When orthorhombic InS4Sb [Imma, No. 74] is calculated with r2SCAN meta-GGA, the stiffness coefficient c44 is 32.7 GPa, the stiffness coefficient c55 is 32.5 GPa and the stiffness coefficient c66 is 16.0 GPa.
We ran r2SCAN meta-GGA on orthorhombic CoGe3La2 [Fmmm, No. 69] and found that its E_form is -0.74 eV/atom.
When monoclinic Au2PdTa [P21/m, No. 11] is calculated with r2SCAN meta-GGA, the abs(C_Q) for Pd is 79.6 MHz and the max. NQR freq. (Pd) is 22.5 MHz.
We ran r2SCAN meta-GGA on orthorhombic DyPrS3 [Pnma, No. 62] and found that its nearest-neighbour bond length d(Dy–S) is 2.75 Å and its nearest-neighbour bond length d(Pr–S) is 2.85 Å.
We ran r2SCAN meta-GGA on trigonal EuINiO6 [P312, No. 149] and found that its N(E_F) with SOC is 0.34 per eV per atom.
When monoclinic Ga2SeTe2 [Cc, No. 9] is calculated with r²SCAN+rVV10, the stiffness coefficient c44 is 21.0 GPa, the stiffness coefficient c55 is 18.9 GPa, the stiffness coefficient c66 is 13.1 GPa, the stiffness coefficient c15 is 0.9 GPa, the stiffness coefficient c25 is -1.1 GPa and the stiffness coefficient c35 is 2.8 GPa.
When orthorhombic Fe2Ni [Pnma, No. 62] is calculated with r2SCAN meta-GGA, the Drude plasma frequency is 6.00 eV, the rms band velocity at the Fermi level is 5.02 ×10⁵ m/s, the resistivity–mean free path product (ρλ) is 10.0 ×10⁻¹⁶ Ω m², the plasma frequency along the direction where it is lowest is 5.95 eV, the largest intraband plasma frequency is 6.09 eV and the best-axis ρλ is 8.95 ×10⁻¹⁶ Ω m².
When trigonal Ge3O25P6Si2 [P-31c, No. 163] is calculated with r2SCAN meta-GGA, the P 3p PDOS per atom integrated over occupied states is 1.1, the centroid of the occupied P 3p PDOS (E_VBM = 0) is -5.63 eV, the O 2p PDOS per atom integrated over occupied states is 5.1 and the centroid of the occupied O 2p PDOS (E_VBM = 0) is -3.19 eV.
When orthorhombic AlAuCu14 [Amm2, No. 38] is calculated with r2SCAN meta-GGA, the average volume of copper atoms by Bader partitioning is 11.9 Å^3, the average volume of gold atoms by Bader partitioning is 19.2 Å^3 and the average volume of aluminum atoms by Bader partitioning is 6.9 Å^3.
We ran r²SCAN+rVV10 on monoclinic ClFH2Rb4 [P2/m, No. 10] and found that its splitting of the top two valence bands is 0.43 eV.
When hexagonal BF3Fe3O3 [P63/m, No. 176] is calculated with r²SCAN+U, the bulk modulus K is 103 GPa.
We ran r2SCAN meta-GGA on rhombohedral barium nitride hydride [R-3m, No. 166] and found that its main component V_zz of the EFG tensor at Ba is 2.14 ×10²¹ V/m², its Ba quadrupolar asymmetry parameter η_Q is 0.00, its abs(C_Q) for Ba is 12.2 MHz, its max. NQR freq. (Ba) is 6.09 MHz, its main component V_zz of the EFG tensor at N is 0.43 ×10²¹ V/m² and its N quadrupolar asymmetry parameter η_Q is 0.00.